According to DFT-r2SCAN, CaAg2MgF6 [P2_1/c, No. 14] has a √⟨u²⟩ per Cartesian component for Ag at 0 K of 0.049 angstrom, a √⟨u²⟩ per Cartesian component for Ca at 0 K of 0.048 angstrom, a √⟨u²⟩ per Cartesian component for Mg at 0 K of 0.051 angstrom and a √⟨u²⟩ per Cartesian component for F at 0 K of 0.070 angstrom.
At the DFT-r2SCAN level, SrMg2Pd [Cmcm, No. 63] shows a √⟨u²⟩ per Cartesian component for Sr at 0 K of 0.048 angstrom, a √⟨u²⟩ per Cartesian component for Mg at 0 K of 0.064 angstrom and a √⟨u²⟩ per Cartesian component for Pd at 0 K of 0.045 angstrom.